Computed values

compound & symmetry & method & shear modulus [GPa] & Young's modulus [GPa] \\
\hline
orthorhombic BrGe$_7$Sc$_6$ & Cmcm, orthorhombic & r2SCAN+rVV10 & 52 & 126 \\